(0 1 0)-oriented Hf1 Ni1 P1 surface in Pnma, 3.7 Å film; r²SCAN; surface energy σ 2.15 J m⁻²
Au3 Bi1 Mg2 in P4/mmm; PET-OMat-S (machine-learned potential); E_f -0.41 eV atom⁻¹
Zr2Cu in I4/mmm, (110) surface, 6.8 Å film; EAM (force field); surface energy σ 1.27 J m⁻²
(1 1 0)-oriented Ca2 La1 Zn3 surface in P4/mmm, 10.2 Å film; r²SCAN; workfunction 2.96 eV
Au5 Ga1 Sn4 in P1, neutral Au-site vacancy (site 4 of 5), 30-atom cell; r2SCAN+rVV10; DOS within ~0.4 eV of E_F 0.384 states/eV per atom
Ag1 Al1 Cu6 in Cmmm; PBEsol (remark: doubtful: it relaxed to a cell whose proportions differ from the given one's by over 8%); cell volume per atom 12.4 Å³ per atom
WPd5Cu4 in P4/mmm, (110) surface, 3.9 Å film; SG4; DOS within ~0.2 eV of E_F 0.789 states/eV per atom
B2 TiRu in Pm3̄m; HSE06; DOS within ~0.4 eV of E_F 0.161 states/eV per atom
Si2 Y1, thin film exposing the (110) face, about 8 Å thick, with Sc for the outermost Y; HISS+SOC; DOS within ~0.2 eV of E_F 0.332 states/eV per atom
lithium niobate-type ZnGeO₃, Re incorporated on the Ge sublattice, 1 in 8; LDA; total spin magnetic moment of the cell 2.926 μ_B
Au3 Ca1 Zn3 in P6₃/m; r²SCAN; E_f -0.39 eV atom⁻¹
(0 1 0)-oriented Al3 La3 Si1 surface in Imm2, 11.0 Å film; PBEsol; DOS within ~0.2 eV of E_F 0.891 states/eV per atom